Simulation summary

solid Ru(C6H4N)(C5H5) (C6H4N has SMILES [N-]=C=C1C=CC=C1) (molecular crystal, space group P212121, 4 formula units per primitive cell, hypothetical packing copied from the Fe analogue) was studied in r²SCAN-D4//rev-vdW-DF2 (remark: the same calculation in rev-vdW-DF2 missed its lab check on differences between like compounds; melting and decomposition are ignored; this method overstates metal-organics' vapor pressures, on average over tenfold), where its log10 of the 25 °C saturation vapor pressure in Pa equals -0.4, its log10 of the 50 °C saturation vapor pressure in Pa equals 0.8, its log10 of the 100 °C saturation vapor pressure in Pa equals 2.8, its log10 of the 150 °C saturation vapor pressure in Pa equals 4.3 and its equilibrium sublimation temperature at p = 1 Torr equals 354 K. Within r²SCAN+rVV10//rev-vdW-DF2, solid C8H12O8Si (SMILES CC(=O)O[Si](OC(C)=O)(OC(C)=O)OC(C)=O) (molecular crystal, SG P-421c, 2 f.u./primitive cell) (remark: the same calculation in rev-vdW-DF2 missed its lab check on differences between like compounds; melting and decomposition are ignored) is found to have a log10 of the 25 °C saturation vapor pressure in Pa of -4.4, a log10 of the 75 °C saturation vapor pressure in Pa of -1.1, a log10 of the 125 °C saturation vapor pressure in Pa of 1.3, a log10 of the 175 °C saturation vapor pressure in Pa of 3.3 and an equilibrium sublimation temperature at p = 1 Torr of 417 K. Within r²SCAN+rVV10//rev-vdW-DF2, solid Al(C3H9As)Br3 (C3H9As has SMILES C[As](C)C) (molecular crystal, space group P21/m, 2 formula units per primitive cell, hypothetical packing copied from the Ga analogue) (remark: the same calculation in rev-vdW-DF2 missed its lab check on differences between like compounds; melting and decomposition are ignored) is found to have a log10 of the 25 °C saturation vapor pressure in Pa of -1.9, a log10 of the 75 °C saturation vapor pressure in Pa of 0.6, a log10 of the 125 °C saturation vapor pressure in Pa of 2.5, a log10 of the 175 °C saturation vapor pressure in Pa of 3.9 and an equilibrium sublimation temperature at p = 1 Torr of 387 K. bulk solid Mn2(CO)10 (molecular crystal, SG C2/c, 2 f.u./primitive cell) was studied in r²SCAN-D4//rev-vdW-DF2 (remark: the same calculation in rev-vdW-DF2 missed its lab check on differences between like compounds; melting and decomposition are ignored; this method overstates metal-organics' vapor pressures, on average over tenfold), where its log10 of the -50 °C saturation vapor pressure in Pa equals -2.9, its log10 of the 0 °C saturation vapor pressure in Pa equals 0.7, its log10 of the 25 °C saturation vapor pressure in Pa equals 2.0, its log10 of the 50 °C saturation vapor pressure in Pa equals 3.1 and its equilibrium sublimation temperature at p = 1 Torr equals 301 K. Within PBE0-D4//rev-vdW-DF2, bulk solid AsCl3 (molecular lattice, space group P212121, primitive-cell Z = 4) (remark: the same calculation in rev-vdW-DF2 missed its lab check on differences between like compounds; melting and decomposition are ignored) is found to have a log10 of the -75 °C saturation vapor pressure in Pa of -1.0, a log10 of the -25 °C saturation vapor pressure in Pa of 2.0, a log10 of the 25 °C saturation vapor pressure in Pa of 4.0 and an equilibrium sublimation temperature at p = 1 Torr of 250 K. solid Ti(C5H5)(NMe2)2Cl (molecular crystal, SG P21/c, 4 f.u./primitive cell) was studied in PBE0-D4//rev-vdW-DF2 (remark: the same calculation in rev-vdW-DF2 missed its lab check on differences between like compounds; melting and decomposition are ignored; this method overstates metal-organics' vapor pressures, on average over tenfold), where its log10 of the 25 °C saturation vapor pressure in Pa equals 1.7, its log10 of the 75 °C saturation vapor pressure in Pa equals 3.7, its log10 of the 125 °C saturation vapor pressure in Pa equals 5.2 and its equilibrium sublimation temperature at p = 1 Torr equals 308 K. solid Ga(MeCN)Cl3 (molecular crystal, space group P21/c) was studied in rev-vdW-DF2 (remark: this method missed its lab check on differences between like compounds; melting and decomposition are ignored; this method overstates metal-organics' vapor pressures, on average over tenfold; this functional's sublimation energies depend on the pseudopotentials), where its log10 of the 25 °C saturation vapor pressure in Pa equals -3.8, its log10 of the 125 °C saturation vapor pressure in Pa equals 0.9, its log10 of the 175 °C saturation vapor pressure in Pa equals 2.5, its log10 of the 225 °C saturation vapor pressure in Pa equals 3.7 and its equilibrium sublimation temperature at p = 1 Torr equals 436 K. solid Zn(hfac)2 (molecular crystal, sp. gr. C2/c, Z_prim = 4, one ordered configuration of the disordered crystal) was studied in rev-vdW-DF2 (remark: this method missed its lab check on differences between like compounds; melting and decomposition are ignored; this method overstates metal-organics' vapor pressures, on average over tenfold; a very soft mode may overstate the entropy and pressure; this functional's sublimation energies depend on the pseudopotentials), where its log10 of the 25 °C saturation vapor pressure in Pa equals 0.1, its log10 of the 75 °C saturation vapor pressure in Pa equals 2.7, its log10 of the 125 °C saturation vapor pressure in Pa equals 4.6 and its equilibrium sublimation temperature at p = 1 Torr equals 336 K. solid Cu(C5H2F7N2)2 (C5H2F7N2 has SMILES N=C(C(F)=C([NH-])C(F)(F)F)C(F)(F)F) (molecular crystal, SG P21/c, 2 f.u./primitive cell) was studied in r²SCAN-D4//rev-vdW-DF2 (remark: the same calculation in rev-vdW-DF2 missed its lab check on differences between like compounds; melting and decomposition are ignored; this method overstates metal-organics' vapor pressures, on average over tenfold), where its log10 of the 25 °C saturation vapor pressure in Pa equals -3.8, its log10 of the 50 °C saturation vapor pressure in Pa equals -2.1, its log10 of the 100 °C saturation vapor pressure in Pa equals 0.7, its log10 of the 150 °C saturation vapor pressure in Pa equals 2.8 and its equilibrium sublimation temperature at p = 1 Torr equals 407 K. solid Fe(C5Me5)2 (molecular crystal, space group Cmce, 2 formula units per primitive cell) was studied in PBE0-D4//rev-vdW-DF2 (remark: the same calculation in rev-vdW-DF2 missed its lab check on differences between like compounds; melting and decomposition are ignored; this method overstates metal-organics' vapor pressures, on average over tenfold), where its log10 of the 25 °C saturation vapor pressure in Pa equals -0.8, its log10 of the 125 °C saturation vapor pressure in Pa equals 3.2, its log10 of the 175 °C saturation vapor pressure in Pa equals 4.5, its log10 of the 225 °C saturation vapor pressure in Pa equals 5.6 and its equilibrium sublimation temperature at p = 1 Torr equals 365 K. solid Al2(C5H12N2)(Me)4 (molecular crystal, space group P2/c, 2 formula units per primitive cell) was studied in rev-vdW-DF2 (remark: this method missed its lab check on differences between like compounds; melting and decomposition are ignored; this method overstates metal-organics' vapor pressures, on average over tenfold; this functional's sublimation energies depend on the pseudopotentials), where its log10 of the 25 °C saturation vapor pressure in Pa equals -1.9, its log10 of the 50 °C saturation vapor pressure in Pa equals -0.5, its log10 of the 100 °C saturation vapor pressure in Pa equals 1.7, its log10 of the 150 °C saturation vapor pressure in Pa equals 3.4 and its equilibrium sublimation temperature at p = 1 Torr equals 383 K. Within PBE0-D4//rev-vdW-DF2, solid Zn(tBu)2 (molecular crystal, space group Pnma, 4 formula units per primitive cell) (remark: the same calculation in rev-vdW-DF2 missed its lab check on differences between like compounds; melting and decomposition are ignored; this method overstates metal-organics' vapor pressures, on average over tenfold; a very soft mode may overstate the entropy and pressure) is found to have a log10 of the -25 °C saturation vapor pressure in Pa of 2.1, a log10 of the 25 °C saturation vapor pressure in Pa of 4.3, a log10 of the 75 °C saturation vapor pressure in Pa of 5.9 and an equilibrium sublimation temperature at p = 1 Torr of 248 K. solid Cu4(C3F5O2)4 (C3F5O2 has SMILES O=C([O-])C(F)(F)C(F)(F)F) (molecular crystal, sp. gr. P-1, Z_prim = 2, one ordered configuration of the disordered crystal) was studied in r²SCAN-D4//rev-vdW-DF2 (remark: the same calculation in rev-vdW-DF2 missed its lab check on differences between like compounds; melting and decomposition are ignored; this method overstates metal-organics' vapor pressures, on average over tenfold; the crystal's bond lengths may be wrong, to judge by measurements; a very soft mode may overstate the entropy and pressure), where its log10 of the 25 °C saturation vapor pressure in Pa equals -10.2, its log10 of the 100 °C saturation vapor pressure in Pa equals -4.0, its log10 of the 150 °C saturation vapor pressure in Pa equals -1.1, its log10 of the 200 °C saturation vapor pressure in Pa equals 1.1 and its equilibrium sublimation temperature at p = 1 Torr equals 500 K. bulk solid ZnCl2 (structure: layered, space group: P42/nmc, formula units per primitive cell: 2) was studied in PBE0-D4//rev-vdW-DF2 (remark: the same calculation in rev-vdW-DF2 missed its lab check on differences between like compounds; melting and decomposition are ignored), where its log10 of the 25 °C saturation vapor pressure in Pa equals -11.7, its log10 of the 275 °C saturation vapor pressure in Pa equals -0.3, its log10 of the 325 °C saturation vapor pressure in Pa equals 0.9, its log10 of the 375 °C saturation vapor pressure in Pa equals 1.8 and its equilibrium sublimation temperature at p = 1 Torr equals 666 K. solid Si3NH9 (SMILES [SiH3]N([SiH3])[SiH3]) (molecular crystal, SG P-1, 2 f.u./primitive cell) was studied in rev-vdW-DF2 (remark: this method missed its lab check on differences between like compounds; melting and decomposition are ignored; this functional's sublimation energies depend on the pseudopotentials), where its log10 of the -100 °C saturation vapor pressure in Pa equals -1.7, its log10 of the -50 °C saturation vapor pressure in Pa equals 2.1, its log10 of the 0 °C saturation vapor pressure in Pa equals 4.5, its log10 of the 25 °C saturation vapor pressure in Pa equals 5.3 and its equilibrium sublimation temperature at p = 1 Torr equals 223 K. solid SbCl5 (molecular crystal, space group C2221) was studied in r²SCAN-D4//rev-vdW-DF2 (remark: the same calculation in rev-vdW-DF2 missed its lab check on differences between like compounds; melting and decomposition are ignored), where its log10 of the -50 °C saturation vapor pressure in Pa equals 0.9, its log10 of the 0 °C saturation vapor pressure in Pa equals 3.1, its log10 of the 25 °C saturation vapor pressure in Pa equals 3.9, its log10 of the 50 °C saturation vapor pressure in Pa equals 4.6 and its equilibrium sublimation temperature at p = 1 Torr equals 248 K.